First-principles data

Within HSE06+D3(BJ), VS2 in R3m (remark: doubtful) is found to have a computed electronic band gap of 0.4 eV.

rhombohedral PbZn4Se2Te3 in R3m was studied in PBEsol+D3(BJ) (remark: doubtful), where its m_e* equals 0.70 m_e.

orthorhombic tantalum tungsten molybdenum carbide TaWMo2C4 in Pmm2 was studied in r²SCAN, where its density of electronic states g(E) within roughly 0.2 eV on either side of the Fermi level equals 0.373 states/eV per atom.

Within r²SCAN, L21 ZrPd2Al (biaxially strained by +2% in the (001) plane) is found to have a lowest optical phonon frequency at Γ (imaginary shown as negative) of 58.37 cm^-1.

trigonal tin scandium telluride SnSc4Te7 in P-3m1 was studied in r²SCAN+rVV10, where its cell volume per atom equals 30 A^3/atom.

Sc2IrCo in Fm-3m was studied in vdW-DF-cx, where its density of electronic states g(E) within roughly 0.2 eV on either side of the Fermi level equals 0.372 states/eV per atom, its avg. Fermi velocity v_F equals 4.424 10⁵ m/s, its spin polarisation of the electronic states near the Fermi level equals 31.78 % and its max. atomic spin moment m_s equals 0.345 Bohr magnetons.

Within HISS, cubic HfRhNiSn intermetallic in F-43m (remark: without LO-TO splitting) is found to have a maximum zone-center phonon frequency (no LO-TO splitting) of 173 cm^-1.

orthorhombic Zr2NbCo2 intermetallic in Immm (biaxially strained by +1.2% in the (001) plane) was studied in r²SCAN, where its density of electronic states g(E) within roughly 0.2 eV on either side of the Fermi level equals 0.816 states/eV per atom, its E(ε) − E(0) equals 3.938 meV per atom and its average in-plane stress (tensile positive) equals 3.215 GPa.

AgCu2GaS4 in I-42m was studied in HSE12s, where its density of electronic states g(E) within roughly 0.2 eV on either side of the Fermi level equals 0.591 states/eV per atom.

chalcopyrite beryllium silicon nitride was studied in r²SCAN, where its bulk modulus B equals 236 GPa.

rhombohedral lanthanum cobalt nickel oxide La2CoNiO6 in R-3 (applied [11-20]–[1-100] shear of +1.2%) was studied in r²SCAN, where its computed electronic band gap equals 0.4 eV.

tetragonal BSi2As in I-42d (biaxially strained by -1.5% in the (001) plane) was studied in HSE06, where its length of lattice vector a equals 4.995 Å, its lattice parameter c equals 10.12 Å, its ρ_calc equals 3.733 g/cc, its mean nearest-neighbor separation equals 2.098 Å, its minimum first-shell distance around As equals 2.366 Å and its largest As–ligand distance in the first coordination shell equals 2.366 Å.

Within r²SCAN+D3(BJ)-ATM, rhombohedral ordered Hg0.4Mg0.6S0.6Te0.4 in R3m is found to have a cell volume per atom of 27 A^3/atom.

Within SevenNet-0 (machine-learned potential), rhombohedral scandium lead zirconium oxide Sc2PbZrO6 in R3 is found to have a G_Hill of 55.08 GPa, an isotropic Young's modulus in the Voigt–Reuss–Hill (VRH) scheme of 145.5 GPa, an elastic stiffness constant C11 of 242.1 GPa, an elastic stiffness constant C12 of 124.1 GPa, an elastic stiffness constant C13 of 85.27 GPa and an elastic stiffness constant C33 of 173.4 GPa.

Within r²SCAN, SnPb5SiO8 in Imm2 (remark: doubtful: two programs disagree under PBEsol) is found to have a direction-averaged hole mass m_h (harmonic mean) of 1.726 m_e.

rhombohedral ordered Sc0.4In0.2Al0.4N in R-3m (biaxially strained by -2.4% in the (0001) plane) was studied in PBEsol (remark: without LO-TO splitting), where its maximum zone-center phonon frequency (no LO-TO splitting) equals 743 cm^-1.

Within r²SCAN, tetragonal B2NP in I-42d (-2% [100] uniaxial strain) is found to have a cell volume per atom of 8 A^3/atom.

Within PBEsol, tetragonal Hf2Zr3Zn intermetallic in P4/mmm is found to have an in-plane ρ_0 × λ (⊥ c) of 7.651 10⁻¹⁶ Ω m², a (ρλ)_c of 18.62 10⁻¹⁶ Ω m², a VRH Poisson's ratio of 0.335, a polycrystalline P-wave velocity of 4.061 km s⁻¹, a v_t (polycrystal) of 2.023 km s⁻¹ and a Debye temperature (elastic) of 246.2 K.

orthorhombic ordered Mg0.5Cd0.5Se0.75S0.25 in Pmm2 was studied in PBEsol, where its formation energy equals -0.9 eV per atom.

NbW4 in I4/mmm was studied in LDA, where its density of electronic states g(E) within roughly 0.2 eV on either side of the Fermi level equals 0.349 states/eV per atom.

tetragonal IrNiPb4 intermetallic in P4/mmm was studied in PBEsol, where its density of electronic states g(E) within roughly 0.2 eV on either side of the Fermi level equals 0.461 states/eV per atom, its G_Hill equals 23.80 GPa, its isotropic Young's modulus in the Voigt–Reuss–Hill (VRH) scheme equals 65.25 GPa, its elastic stiffness constant C11 equals 115.7 GPa, its elastic stiffness constant C12 equals 77.43 GPa and its elastic stiffness constant C13 equals 58.43 GPa.

Within HSE06, monoclinic Ag2VPO6 in C2/m (biaxially strained by +2% in the (010) plane) is found to have a computed electronic band gap of 3.4 eV.

Within r²SCAN, trigonal yttrium silver selenide YAgSe2 in P3m1 is found to have a direction-averaged hole mass m_h (harmonic mean) of 0.497 m_e.

Within r²SCAN, MgCdSTe in P3m1 (-0.5% uniaxial strain along [0001]) is found to have a lowest optical phonon frequency at Γ (imaginary shown as negative) of 41.73 cm^-1.

rhombohedral ordered ReSTe0.25Se0.75 in R3m was studied in r²SCAN, where its cell volume per atom equals 20 A^3/atom.

orthorhombic V5Mo3 intermetallic in Pmm2 was studied in PBEsol, where its bulk resistivity at room temperature equals 12 μΩ·cm.

LiCu3TiSe4 in P-43m was studied in HISS, where its computed E_g (direct) equals 2.991 eV, its direction-averaged hole mass m_h (harmonic mean) equals 0.574 m_e, its G_Hill equals 21.40 GPa, its isotropic Young's modulus in the Voigt–Reuss–Hill (VRH) scheme equals 55.16 GPa, its elastic stiffness constant C11 equals 77.28 GPa and its elastic stiffness constant C12 equals 26.74 GPa.

trigonal PtNiCuAl3 intermetallic in P3m1 (-2.4% [1-100] uniaxial strain) was studied in MACE-MPA-0 (machine-learned potential), where its E(ε) − E(0) equals 2.007 meV per atom and its uniaxial stress σ (positive in tension) equals -2.316 GPa.

tetragonal LaIrGe2Si in I4mm was studied in PBEsol, where its formation energy equals -0.8 eV per atom.

Within HSE06+D3, HgB2C8N8 in P-3m1 is found to have a lowest optical phonon frequency at Γ (imaginary shown as negative) of 40.87 cm^-1.

Within PET-OMat-S (machine-learned potential), monoclinic HgSc2Se2Te2 in C2 is found to have a formation energy of -0.9 eV per atom.

Zn8SeTe7 in P3m1 (-3% biaxial strain in the (10-10) plane, other dimensions held) was studied in GLLB-SC, where its computed E_g (direct) equals 1.298 eV.